Calculated properties

NiFe in Pmmn | r2SCAN meta-GGA | magnetisation: 1.83 T | spin polarisation at Fermi level: -61 % [measured: NiFe (Fm-3m): saturation magnetisation = 1.6 T (nominal composition, typical value)]
C10H12Br4CoN2 in P-1 | r2SCAN+rVV10 | magnetisation: 0.091 T
RuTiAs in Ima2 | r2SCAN meta-GGA | magnetisation: 0.080 T | spin polarisation at Fermi level: 1 %
Ca3Cu3(PO4)4 in P21/c | r2SCAN meta-GGA | magnetisation: 0.037 T
RbNa4Cu3F12 in Im-3 | r2SCAN meta-GGA | magnetisation: 0.089 T | spin polarisation at Fermi level: 100 %
MgNi12Ga3 in P4/mmm | r2SCAN meta-GGA | magnetisation: 0.27 T | spin polarisation at Fermi level: -59 %
V4SrO10 in Cm | r2SCAN+U | magnetisation: 0.12 T
ZnBiBa2O6 in Fm-3m | r2SCAN meta-GGA | magnetisation: 0.079 T | spin polarisation at Fermi level: -78 %
PaRb2Br2Cl4 in I4/mmm | r2SCAN+rVV10 | magnetisation: 0.040 T
ULi2Rb3Cl9 in P-3m1 | r2SCAN+U | magnetisation: 0.055 T
NpNaF6 in Fm-3m | r2SCAN meta-GGA | magnetisation: 0.14 T
IrY2PbO8 in Cmmm | r2SCAN meta-GGA | magnetisation: 0.070 T | spin polarisation at Fermi level: 98 %
VOF2 in Cc | r2SCAN+U | magnetisation: 0.078 T
PuCl2F2 in Cmmm | r2SCAN+rVV10 | magnetisation: 0.43 T
TiFe2Ir in P4/mmm | r2SCAN meta-GGA | magnetisation: 1.05 T | spin polarisation at Fermi level: -83 %
Sr6Ca2Co5Fe3O24 in P1 | r2SCAN+U | magnetisation: 0.70 T | spin polarisation at Fermi level: 99 %